First-principles data

We ran DFT (PBEsol) on polar orthorhombic (Pca21) HfO2 with Ce on 6.25% of the cation sites (coherently strained (001) film, -2% biaxial, disorder represented by one Hf30Ce2O64 quasirandom cell, single ferroelectric domain, 1-axis long, 3-axis parallel to the fluorite-referenced polarization) (remark: not checked against measurements) and found that its C44 is 91 GPa, its C55 is 97 GPa and its C66 is 143 GPa.
We ran HSE06 on r2SCAN geometries on the P-4m2 phase of Si3Ge in which indium substitutes for 12.5% of the germanium atoms (1.5×10²¹ dopants per cm³) (neutral dopants arranged periodically in an ordered alloy, fixed undoped r2SCAN cell, without spin-orbit interaction) (remark: not checked against measurements) and found that its rms hole–defect scattering matrix element of the dopant multiplied by supercell volume Ω, for q = 0.81 Å⁻¹ at 0.34 eV from the valence band maximum is 150 eV Å³.
We ran r2SCAN+rVV10 on Ru ad-cluster of 5 atoms on Ag(111) (without surface reaction) (remark: this method missed its lab check; the program warned about an electronic state; its magnetic state differs between methods) and found that its energy of the heaped or upright form less the flat-lying form is -0.13 eV.
We ran HSE06 hybrid DFT on an O vacancy (charge +1; the missing O was bonded to 2 In and 1 Zn; nearest metals Zn at 1.8 Å, In at 2.2 Å, In at 2.3 Å, Zn at 3.2 Å and Zn at 3.3 Å) in amorphous InZnO_x (In/Zn = 1/3) (remark: not checked against measurements; a learned potential made the glass; it may ionize in a larger cell) and found that its energy with respect to the mean of the two adjacent charge states (positive means this state is never stable) is 0.39 eV.
We ran DFT (PBEsol) on vacancy-assisted diffusion of substitutional indium on zinc sites in wurtzite zinc oxide (space group No. 186) (path: the lowest for long-range travel within one plane, charge -1) (remark: a rival form or path lies close; not checked against measurements) and found that its activation volume for migration (positive when the barrier increases with pressure) is 1.6 Å³, its dE_m/dε for in-plane biaxial strain, (001) plane (ε > 0 in tension) is 34 meV/%, its lowest (signed) strain coefficient of the migration energy among orientations, under uniaxial tension along [100] is 5 meV/% and its max. dE_m/dε over orientations (uniaxial stress ∥ [100], tensile ε > 0) is 12 meV/%.
We ran HSE06 hybrid DFT on near-interfacial V_O defect with one N atom added, a-Al2O3 on a-InGaZnO4 (5.1 Å from interface 2 on the amorphous Al2O3 side) (remark: one site in one model; not checked against measurements) and found that its E_bind of N (isolated-atom reference, positive = stable against loss of the atom), same charge 0 with and without the atom is 5.15 eV.
When a free-standing (001) film of 6 cation layers cut from tetragonal (P42/nmc) HfO2 (indexed on a 3.6 × 3.6 × 5.2 Å cell, with 2 × (O replaced by 2 F) on each face per 25 Å² cell) is calculated with HSE06 on r2SCAN+rVV10 geometries (remark: this method missed its lab check; it may have no barrier to the lower form; only metastable; the k-mesh can miss a band edge), the ionisation potential from the bulk valence band maximum averaged over the two faces is 9.53 eV.
We ran r2SCAN on r2SCAN+rVV10 geometries on the reaction Si-N + H2S → Si-SH + H-N of one molecule with one Si-N bond in non-crystalline SiCN hydrogenated to 39 at.% H (cell formula Si36N22C28H54) (single site chosen for a low-energy product: bond length 1.79 Å, Si under attack bound to 4 N, departing N bound to 3 Si with angles of 112° and 127° to that bond) (remark: not checked against measurements; the glass is a bond-switching model) and found that its encounter complex energy relative to the infinitely separated molecule and glass is -0.12 eV.
When layer of C adatoms on the Si-terminated (110) surface of Mo3Si (slab area 1.35 × 10⁻¹⁴ cm² per cell) is calculated with rev-vdW-DF2 (remark: not checked against measurements; the surface itself rearranges), the E_form per adsorbate (mean, 8.9 nm⁻², reference states CH4(g), H2(g)) is 1.97 eV, the E_form per adsorbate (mean, 9.6 nm⁻², reference states CH4(g), H2(g)) is 2.00 eV, the E_form per adsorbate (mean, 10.3 nm⁻², reference states CH4(g), H2(g)) is 2.04 eV, the E_form per adsorbate (mean, 11.1 nm⁻², reference states CH4(g), H2(g)) is 2.06 eV and the E_form per adsorbate (mean, 12.6 nm⁻², reference states CH4(g), H2(g)) is 2.13 eV.
We ran r2SCAN meta-GGA on an O vacancy with added 2 F near the interface of amorphous SiO2 on amorphous InGaZnO4 (model 2) (5.7 Å into the amorphous SiO2 from interface 2) (remark: one site in one model; not checked against measurements) and found that its E_b (positive = bound) vs. 2 isolated interstitial F atoms 5.4 Å into a-SiO2, E_F at the VBM of a-InGaZnO4 is 5.45 eV, its E_b (positive = bound) vs. 2 isolated interstitial F atoms 5.4 Å into a-SiO2, E_F at midgap of a-InGaZnO4 is 6.96 eV and its energy gained by binding 2 separate interstitial F atoms from 5.4 Å into a-SiO2 (positive if bound), E_F at the bottom of the a-InGaZnO4 conduction band is 7.84 eV.
When one impact of a neutral 35 eV Ar atom on MgO(100) surface without adsorbates (incident along the normal, on a line that passes 1.09 Å from O at the top and 1.11 Å from Mg at the top, slab at 0 K, at the moment of the greatest force on the projectile) is calculated with PBEsol on r2SCAN geometries (remark: not checked against measurements; one trajectory, not a mean), the relative potential energy (reference: substrate at rest, projectile far from the surface) is 13.76 eV.
We ran HSE06 hybrid DFT on Al_{Zr} in monoclinic zirconia (μ_tot(q = 0) = 1 μB, μ_tot(q = -1) = 0 μB) (remark: the same atoms are lower as another defect) and found that its charge-state transition level (0/-) referenced to the VBM is 0.95 eV and its charge-state transition level (0/-) under the CBM is 4.34 eV.